When CGe3Si2 in No. 44 is calculated with GGA-PBEsol, the wavenumber of the lowest-lying optical phonon at the Brillouin zone centre (negative if imaginary) is 88.74 cm⁻¹. When In2As in P63/mmc is calculated with r²SCAN, the wavenumber of the lowest-lying optical phonon at the Brillouin zone centre (negative if imaginary) is -77.94 cm⁻¹.